DFT results

A neutral V_Zn center (site 3 of 3) in Mn2Zn5Ga in Pbam (32-atom cell) was studied in DFT (r2SCAN), where its density of states N(E) averaged over approximately E_F ± 0.4 eV equals 0.408 states/eV per atom, its spin polarisation near the Fermi level equals -36.89 %, its M_tot per cell equals 25.93 Bohr magnetons and its maximum local spin moment equals 3.659 Bohr magnetons. An O_N center (site 2 of 7) in Hf2Zr2Ti3N7 in R3m (4.76% O) was studied in DFT (PBEsol), where its density of states N(E) averaged over approximately E_F ± 0.4 eV equals 0.367 states/eV per atom.